First-principles data

[PBEsol ΔSCF on r2SCAN+rVV10 geometries] Mo(110)-(2×1)-O (θ = 1/2, 3-fold hollow sites), surface Mo atom (bonded to O and 10 Mo, and to O of the adsorbate; 1.1 Å below the adsorbate-free surface's top heavy atom) beside reacted AlMe2(OiPr) (split into C4H10AlO (on Mo and O) and CH3 (on Mo)), 0.89 nm⁻² coverage (remark: its lab check passed, but had no case like this; other products may be lower): binding energy of the Mo 3d5/2 photoemission line (zero at the Fermi level, calibrated using one measured line) = 227.97 eV, Mo 3d5/2 CLS relative to the substrate component = 0.07 eV